{"compound": "9R-barium ruthenate", "system": "-1.2% uniaxial strain along [11-20]", "method": "r2SCAN+SOC", "energy relative to the unstrained structure [meV atom⁻¹]": 0.959, "uniaxial stress σ (positive in tension) [GPa]": -1.812}
{"compound": "ZrSnSe4", "space_group": "I-4", "system": "on the lattice of SnGeSe4", "method": "mBJ", "computed direct band gap [eV]": 1.760}
{"compound": "Hg4Zn2Se3S3", "space_group": "P1", "method": "PET-OMAD-S (machine-learned potential)", "E_form [eV/atom]": -0.38}
{"compound": "NbTiHfC3", "space_group": "I4mm", "method": "DFT-PBEsol", "ρλ perpendicular to the c-axis [10⁻¹⁶ Ω m²]": 13.16, "product of resistivity and electron mean free path along the c direction [10⁻¹⁶ Ω m²]": 11.88, "polycrystalline Poisson's ratio ν (Hill average)": 0.201, "isotropic aggregate VP [km s⁻¹]": 7.869, "aggregate shear-wave velocity VS [km s⁻¹]": 4.812, "Debye temperature from elastic constants [K]": 709.4}
{"compound": "GaCuNa2F6", "space_group": "C2/m", "method": "SevenNet-l3i5 (machine-learned potential)", "bulk modulus B [GPa]": 34}
{"compound": "Al2Ir3Ta", "space_group": "P4/mmm", "method": "DFT-PBEsol", "intrinsic resistivity at 300 K [μΩ-cm]": 5.6}
{"compound": "KNO3", "space_group": "R3m", "method": "DFT-PBEsol", "lowest zone-centre optic mode frequency (negative when imaginary) [cm^-1]": 92.86}
{"compound": "Ag2AsGaO4", "space_group": "P-3m1", "method": "MACE-MPA-0 (machine-learned potential)", "elastic stiffness c44 [GPa]": 24.05, "polycrystalline Poisson's ratio ν (Hill average)": 0.345}
{"compound": "CoIrRuNb", "space_group": "Pmmm", "system": "at 6 GPa", "method": "DFT (r2SCAN)", "average volume per atom [Å3/atom]": 13.5}
{"compound": "HgPdYGe2", "space_group": "F222", "method": "DFT (r2SCAN)", "N(E) within ~0.4 eV of EF [states/eV per atom]": 0.252, "maximum zone-centre vibrational frequency of the computational cell [cm^-1]": 275.7}
{"compound": "Ir3Ti2Li", "space_group": "P4/mmm", "method": "HISS", "average volume per atom [Å3/atom]": 13.7}
{"compound": "TaTiLaO6", "space_group": "P-31c", "method": "DFT (r2SCAN)", "computed direct band gap [eV]": 4.038}